DFT results

Calculations on rock-salt GaTe (+6.75% shear deformation between [001] and [110]) with PET-MAD-S 1.6 (machine-learned potential) yield a ΔE vs. the undeformed cell of 9.145 meV atom⁻¹ and a shearing stress of 1.706 GPa.